Simulation summary

Crystal & Space group & Case & experimental value & Theory & Remark & Result \\
\hline
tetragonal Au4Cl3Br & P4/mmm & - & - & SCAN & doubtful & density of states within about 0.2 eV of the Fermi level 0.187 states/eV per atom \\
hexagonal Pd4GeSi & P-6m2 & at 2.5 GPa & - & DFT (PBEsol) & - & density of states within about 0.2 eV of the Fermi level 0.473 states/eV per atom \\
hexagonal AuCu4In3 & P-6m2 & - & - & DFT (LDA) & - & density of states within about 0.2 eV of the Fermi level 0.314 states/eV per atom \\
tetragonal Pd4Se & P-42_1c & +0.5% biaxial strain in the (001) plane & - & LAK & - & density of states within about 0.2 eV of the Fermi level 0.460 states/eV per atom \\
Cu3Au-type PdCu3 & - & - & - & DFT (r2SCAN) & - & density of states within about 0.2 eV of the Fermi level 0.358 states/eV per atom \\
TaW3Mo3 & Cm & +1% biaxial strain in the (001) plane & - & DFT (r2SCAN) & - & density of states within about 0.2 eV of the Fermi level 0.402 states/eV per atom \\
orthorhombic Sn2Zr3CGe4 & Imm2 & - & - & DFT (r2SCAN) & - & density of states within about 0.2 eV of the Fermi level 0.168 states/eV per atom \\
NiSi2 & Fm-3m & - & - & DFT (LDA) & - & density of states within about 0.2 eV of the Fermi level 0.290 states/eV per atom; mean Fermi velocity 6.595 10⁵ m/s \\
cubic LiAl2 & Fm-3m & - & - & LDA+SOC & - & density of states within about 0.2 eV of the Fermi level 0.377 states/eV per atom; mean Fermi velocity 10.87 10⁵ m/s \\
B2 WMo & - & - & - & DFT (r2SCAN) & - & density of states within about 0.2 eV of the Fermi level 0.486 states/eV per atom; shear modulus (Hill average) 144.0 GPa; Young's modulus (Hill average) 372.0 GPa; energy relative to the Cmme structure -17.13 meV/atom; Poisson's ratio (Hill average) 0.292; longitudinal speed of sound in a polycrystal 5.776 km/s \\
tetragonal Sr2MnPtO6 & P4/mmm & - & - & DFT (PBE) & - & density of states within about 0.2 eV of the Fermi level 0.566 states/eV per atom; spin polarisation near the Fermi level 16.85 % \\
rhombohedral TiTa2NbN4 & R3m & at 6 GPa & - & DFT (LDA) & - & density of states within about 0.2 eV of the Fermi level 0.426 states/eV per atom \\
orthorhombic ZrVTa2Si2 & Amm2 & at 6 GPa & - & DFT (LDA) & - & density of states within about 0.2 eV of the Fermi level 0.693 states/eV per atom \\
orthorhombic ZrCoSi4 & Amm2 & on the lattice of ZrPtSi4 & - & DFT (r2SCAN) & - & density of states within about 0.2 eV of the Fermi level 0.585 states/eV per atom \\
Pt3PdSi4 & Pm & +2% biaxial strain in the (010) plane, other dimensions held & - & DFT (PBEsol) & - & density of states within about 0.2 eV of the Fermi level 0.249 states/eV per atom; mean in-plane stress, positive in tension 7.540 GPa \\
monoclinic Ag3In3SnSb & Pm & -1.2% biaxial strain in the (010) plane & - & DFT (r2SCAN) & - & density of states within about 0.2 eV of the Fermi level 0.353 states/eV per atom; energy relative to the unstrained cell 0.760 meV/atom; mean in-plane stress, positive in tension -0.469 GPa \\
tetragonal NbW2Ge3Si3 & I4mm & -2% biaxial strain in the (100) plane & - & DFT (r2SCAN) & - & density of states within about 0.2 eV of the Fermi level 0.221 states/eV per atom; mean in-plane stress, positive in tension -8.221 GPa \\
monoclinic Pt2Ir2GeSi3 & Pm & on the lattice of Pt2Ni2GeSi3 & - & DFT (PBEsol) & - & density of states within about 0.2 eV of the Fermi level 0.132 states/eV per atom \\
tetragonal dicobalt boride & I4/mcm & - & - & DFT (LDA) & doubtful & density of states within about 0.2 eV of the Fermi level 1.109 states/eV per atom \\
orthorhombic Ta2NbSi6 & C222 & -1.2% uniaxial strain along [010] & - & DFT (PBE) & - & density of states within about 0.2 eV of the Fermi level 0.346 states/eV per atom; energy relative to the unstrained cell 2.262 meV/atom; uniaxial stress, positive in tension -4.220 GPa \\
AlCu & Cmmm & - & - & DFT (PBE) & - & density of states within about 0.2 eV of the Fermi level 0.273 states/eV per atom; mean Fermi velocity 8.801 10⁵ m/s \\
orthorhombic BaCo2CN & Fmmm & -1.5% biaxial strain in the (001) plane & - & DFT (PBE) & - & density of states within about 0.2 eV of the Fermi level 0.545 states/eV per atom; energy relative to the unstrained cell 10.45 meV/atom; mean in-plane stress, positive in tension -6.601 GPa \\
orthorhombic TaTiRu2Co2 & Imm2 & -4.5% biaxial strain in the (010) plane & - & DFT (PBEsol) & - & density of states within about 0.2 eV of the Fermi level 1.204 states/eV per atom; energy relative to the unstrained cell 80.05 meV/atom; mean in-plane stress, positive in tension -21.87 GPa \\
hexagonal close-packed elemental magnesium & - & +1.5% uniaxial strain along [11-20] & - & DFT (LDA) & - & density of states within about 0.2 eV of the Fermi level 0.409 states/eV per atom; uniaxial stress, positive in tension 0.132 GPa \\
NaLiAu2Ge2 & Imm2 & +0.8% biaxial strain in the (100) plane & - & DFT (PBEsol) & - & density of states within about 0.2 eV of the Fermi level 0.261 states/eV per atom; energy relative to the unstrained cell 0.463 meV/atom; mean in-plane stress, positive in tension 0.550 GPa \\
Mn2PAs & Pmn21 & -3% biaxial strain in the (001) plane & - & DFT (PBE) & doubtful: the average over energy may be far from the value at the Fermi level itself, and can even change the other way & density of states within about 0.2 eV of the Fermi level 0.501 states/eV per atom \\
FePd & Pm-3m & - & FePd (CuAu (L1_0) type, ordered, P4/mmm): ordered moment = 2.9 μB (for Fe, extrapolated to 0 K, neutron diffraction and magnetization) & DFT (PBE) & not the ground state & density of states within about 0.2 eV of the Fermi level 1.460 states/eV per atom; mean Fermi velocity 2.790 10⁵ m/s; spin polarisation near the Fermi level -82.10 %; largest spin moment on one atom 3.049 μB; energy relative to the CuPt type structure 48.71 meV/atom \\
tetragonal EuZn2Ge2 & P4/nmm & +4.5% biaxial strain in the (110) plane, other dimensions held & - & DFT (PBEsol) & doubtful & density of states within about 0.2 eV of the Fermi level 0.502 states/eV per atom; spin polarisation near the Fermi level 56.04 % \\
Co2PtPd & Pmmm & -0.75% biaxial strain in the (001) plane & - & DFT (LDA) & - & density of states within about 0.2 eV of the Fermi level 1.224 states/eV per atom; mean Fermi velocity 3.003 10⁵ m/s; spin polarisation near the Fermi level -66.39 %; largest spin moment on one atom 1.762 μB \\
hexagonal scandium monophosphide & P6_3/mmc & - & - & rSCAN & - & density of states within about 0.2 eV of the Fermi level 0.123 states/eV per atom \\
rhombohedral HfTiB2 & R-3m & on the lattice of HfTiC2 & - & DFT (PBE) & - & density of states within about 0.2 eV of the Fermi level 0.466 states/eV per atom; mean Fermi velocity 5.432 10⁵ m/s; Drude plasma energy (mean over directions) 6.228 eV; Drude plasma energy (in the basal plane) 6.251 eV; Drude plasma energy (along c) 6.182 eV; resistivity times mean free path, ρλ (mean over directions) 7.949 10⁻¹⁶ Ω m² \\
tetragonal GaGeSbSe4 & I-4m2 & - & - & DFT (LDA) & - & density of states within about 0.2 eV of the Fermi level 0.312 states/eV per atom \\